{"compound": "OH-terminated amorphous HfO2 (6.7 OH nm⁻²)", "system": "tetrakis(dimethylamido)hafnium adsorbed on a full inhibitor layer of ethanol (bound by EtOH + OH* → C2H5O* + H2O; 5.9 per nm²), less one molecule per cell,, 1.19 nm² cell", "method": "transition-state theory on optB88-vdW//r2SCAN+rVV10", "remark": "not checked against measurements; one patch of a glass that a learned potential made; with estimated vibrations", "Arrhenius activation energy of molecular desorption (250 °C) [eV]": 0.99, "log10 of the rate constant of molecular desorption in s⁻¹ (150 °C)": 7.3, "log10 of the rate constant of molecular desorption in s⁻¹ (250 °C)": 9.5, "log10 of the rate constant of molecular desorption in s⁻¹ (350 °C)": 11.1}
{"compound": "gas-phase reaction AlMe2(nPr) → AlHMe2 + propene", "method": "r2SCAN-D4//PBE0-D3(BJ)", "remark": "the same calculation in ωB97M-V missed its lab check; the saddle lies below the separated products", "activation enthalpy at 298 K (one step) [kJ/mol]": 97.3}